First-principles data

At the r2SCAN-D4//ωB97X-D3(BJ) level, the gas-phase silylation Ru(acac)2(CO)2 + SiH2Cl2 → Ru(SiHCl2)(acac)(CO)2 + Hacac (Hacac: acetylacetone (enol), acac: acetylacetonate) (remark: not checked against measurements) shows a ΔH of reaction at 298 K of -10.1 kJ/mol.

According to rev-vdW-DF2, the conversion of adsorbed CoH(PF$_{3}$)$_{4}$ and adsorbed hydrogen into adsorbed Co(PF$_{3}$)$_{4}$ and adsorbed H$_{2}$ on Co/Si-terminated CoSi$_{2}$(110) has a r(Co···H) of the scissile bond in the transition structure of 2.30 Å, a H···H distance in the TS, forming bond of 0.91 Å, a magnitude of the imaginary vibrational wavenumber at the saddle point, slab kept rigid of 186 1/cm, a net QTAIM charge on the adsorbate in the transition state of -0.57 e and a change in forward activation energy on including zero-point energy of -0.09 eV.

According to r2SCAN+rVV10, the band of the Ge-Si stretch of SiH3 bonded to Ge (one mode per cell) at the reacting site before the step SiH3* → SiH* + H2(g) (at two bonded surface atoms (Ge-SiH3 and Ge-H)) on otherwise H-covered Si(110) (1.3 nm² cell) has a harmonic frequency of 342 1/cm and a harmonic wavenumber with deuterium substituted for hydrogen of 330 1/cm.

At the PBEsol ΔSCF on r2SCAN+rVV10 geometries level, a C atom (in C9H21O6Ti; bonded to H, O and 2 C; one of 2 alike) of the adsorbed product of the step O-Ti(OiPr)3* + O3 → O-Ti(OiPr)2(OCMe2-OOOH)* (earlier: Ti(OiPr)4 binds at O-H and loses OiPr as iPrOH) on hydroxylated (001) face of anatase-phase TiO$_{2}$ bearing 4.7 terminal OH groups per square nanometer (areal coverage of 0.78 per square nanometer) (remark: not checked against measurements; the real surface's full reconstruction is left out; the product may have lower forms) shows a core-level C 1s binding-energy shift (relative to C bonded to H, O and 2 C in gaseous Ti(OiPr)4) of -0.45 eV.

At the HSE06 on r2SCAN geometries level, an H atom (neighbours In at 1.89 Å (which has 5 O), In at 2.02 Å (5 O), In at 2.18 Å (5 O); nearest O at 2.53 and 2.58 Å) at an O vacancy holding one H (charge +1; as H on metal; the missing O was bonded to 3 In and 1 Ga; nearest metals In at 2.2 Å, In at 2.2 Å, In at 2.2 Å, Ga at 2.3 Å and Ga at 4.0 Å) in non-crystalline In-Ga oxide of metal composition In:Ga = 2:1 (remark: such values missed their lab check, which had only other elements; a learned potential made the glass; the sign means little, as η is near 1) shows a ²H NMR quadrupolar coupling parameter C_Q of -0.036 MHz and an electric field gradient asymmetry parameter of 0.89.

According to r2SCAN + T-matrix, a substitutional Ru impurity at the B site in zinc-blende boron monophosphide (charge state +1) (remark: not checked against measurements) has a lowest resonant phonon-scattering frequency, sharp or broad, from the scattering phase shifts of 4.0 THz.

According to r2SCAN, a Si dangling bond (backed by three C) with the Si replaced by N, near the interface of SiO$_{2}$ on 4H-SiC(11$\bar{2}$0) (0.8 Å into the 4H-SiC from interface 2) (remark: one site in one model; not checked against measurements) has a passivation reaction energy (negative if exothermic) exchanging atoms with N2 molecules and Si (Fermi level at mid-gap of 4H-SiC) of 2.32 eV.

At the RPBE//rev-vdW-DF2 level, loss of a C atom from CHCCHCH(O)CCHC* to the Rh(100) surface, leaving CHCCH(O)CHCCH* + C* shows an activation energy (E$_{a}$) relative to the adsorbed reactant state of 1.06 eV.